Compound; Case; Functional; Remark; Result
gaseous (cyclopentadienyl)tris(dimethylamido)hafnium (HfCp(NMe2)3); "N atom (bonded to 2 C and Hf; one of 3 alike), single molecule in vacuum"; r²SCAN+rVV10; -; "interatomic distance between bonded N and C atoms 1.45 Å; interatomic distance between bonded N and Hf atoms 2.04 Å"
amorphous In-Ga-Zn oxide (In:Ga:Zn = 3:1:2); "Zn atom (bonded to 4 O; 2.32 Å from the defect) at an O vacancy (charge 0; the missing O was bonded to 1 In and 3 Zn; nearest metals In at 1.7 Å, Zn at 2.0 Å, Zn at 2.3 Å, Zn at 2.5 Å and Zn at 3.4 Å)"; LAK on r²SCAN geometries; "such values missed their lab check; a learned potential made the glass; it may ionize in a larger cell"; QCC C_Q for Zn-67 34.4 MHz
TS for inward diffusion of O at W(110); 1.8 O atoms/nm², between its most stable site on the surface and that 2.15 to 4.3 Å deep; rev-vdW-DF2; -; "perpendicular height of oxygen measured from the outermost atoms of the clean surface -2.32 Å; shortest O–W distance 1.95 Å; partial charge on O from Bader analysis -1.25 e"
gaseous YHEt2; name: diethylhydridoyttrium; CCSD(T)//ωB97X-D3(BJ); not checked against measurements; "first vertical ionization energy 8.17 eV; adiabatic ionisation potential (AIP) for forming the rearranged cation 7.33 eV; adiabatic electron affinity (anion optimises to a rearranged structure) 0.61 eV; VDE of the rearranged anion 0.94 eV"
crystalline germanium (Fd-3m) with 2.0×10²⁰ cm⁻³ of gallium impurities occupying 0.463% of the lattice sites; neutral dopants arranged periodically, fixed undoped r2SCAN cell, without spin-orbit interaction, E_c evaluated at L; LAK on r²SCAN geometries; the same calculation in HSE06 missed its lab check; "rigid-band blue shift of the absorption edge of the undoped host at the same hole density 0.282 eV; Drude effective mass for an equal density of holes in the rigid bands of the undoped host 0.268 m_e; unscreened plasma energy E_p for an equal density of holes in the frozen band structure of the undoped crystal 1.02 eV"
otherwise H-terminated Si(001)-(2×1); "reaction GeCl4(g) → GeCl3* + Cl* (dissociative adsorption; GeCl3 goes to the Si atom and Cl to the Ge atom) at neighbouring atoms of two dimers in one row (bare Si and bare Ge), 2.36 nm² supercell"; transition-state theory on rev-vdW-DF2//r²SCAN+rVV10; "r2SCAN+rVV10 missed its lab check on barriers; a lower path may exist"; "log10 of the rate in s⁻¹ per unoccupied site for gas-phase reactant at 1 Torr crossing the barrier at 400 °C 3.6; log10 of the rate in s⁻¹ per unoccupied site for gas-phase reactant at 1 Torr crossing the barrier at 600 °C 3.2; log10 of the rate in s⁻¹ per unoccupied site for gas-phase reactant at 1 Torr crossing the barrier at 800 °C 3.1; log10 of the rate in s⁻¹ per unoccupied site for gas-phase reactant at 1 Torr crossing the barrier at 1000 °C 3.0; log10 of the surface reaction rate constant in s⁻¹, starting from the adsorbed state, at 400 °C 11.7; log10 of the surface reaction rate constant in s⁻¹, starting from the adsorbed state, at 600 °C 11.9"
O on an outer site of S in free-standing monolayer TiS3; -; rev-vdW-DF2; "a lower bound, as the guest's own compounds aren't counted; not checked against measurements"; "E^f(q = 0) at the Ti-rich limit, O chemical potential set by gaseous O2 -2.75 eV; E^f(q = 0) at the S-rich limit, O chemical potential set by gaseous O2 -1.37 eV"
amorphous In-Ga mixed oxide with a molar In-to-Ga ratio of 1:2; "O atom (of a hydroxyl; neighbours In at 2.13 Å (which has 6 O), In at 2.19 Å (5 O), In at 2.30 Å (6 O); H at 1.000 Å; 1.0 Å from the defect) at interstitial H (charge +1; as a hydroxyl; nearest metals Ga at 2.5 Å, In at 2.6 Å, In at 2.6 Å, In at 2.9 Å and In at 2.9 Å)"; HSE06 ΔSCF on r²SCAN geometries; "a learned potential made the glass; includes a lasting rearrangement of the glass; without the cell's charged background, about 0.2 eV higher per unit of positive charge"; ΔBE(O 1s) relative to the O mean in the defect-free film 1.12 eV
rhombohedral AlF3; magnesium in an interstitial position; HSE06; "a lower state may be missing; the guest may have taken a host atom's site; the host's gap may be too narrow; this method missed its lab check"; "(+2/0) thermodynamic transition level above the valence band edge 8.12 eV; (+2/0) thermodynamic transition level below the conduction band edge 2.42 eV"
bare Pnma-NiSi(010) (shortest cell edge along b); Mo atom (bonded to 5 Cl, and to 2 Si of the surface) of intact adsorbed MoCl5, adsorbed at an areal density of 0.89/nm²; PBEsol ΔSCF on r²SCAN+rVV10 geometries; "not checked against measurements; the thin slab distorts; the surface is metastable, as it has a lower form; partly dissociated, with a bond stretched by over 18%; at best metastable, as a reacted form is lower; about the mean of a spin-split line; less sure for a transition metal in a compound"; Mo 3d5/2 core-level shift vs. Mo bonded to 6 C in gaseous molybdenum hexacarbonyl (adsorbate-free surface work function added) -1.74 eV
an extra In atom in amorphous Ta2O5; Fermi level at mid-gap; r²SCAN; "not checked against measurements; a learned potential made the glass"; equilibrium charge state 3 e
aqueous conversion of HSO3⁻ (singlet, protonated at O) to HSO3⁻ (singlet, protonated at S); ligand, in any protonation state: sulfite; ωB97M-V/SMD//B3LYP-D4 with no outer waters; not checked against measurements; standard Gibbs energy change at 25 °C 0.1 kJ mol⁻¹